First-principles data

Zr2CuPdAl2 (space group C2/m)
functional: DFT (r2SCAN)
remark: doubtful: two programs disagree under PBEsol
average DOS within approximately ±0.2 eV of the Fermi level: 0.541 states/eV per atom
largest local magnetic moment (spin contribution): 0.709 μ_B

Si₃C (space group C2/m), (001) in-plane biaxial strain of -1.5%
functional: DFT (PBEsol)
average DOS within approximately ±0.2 eV of the Fermi level: 0.276 states/eV per atom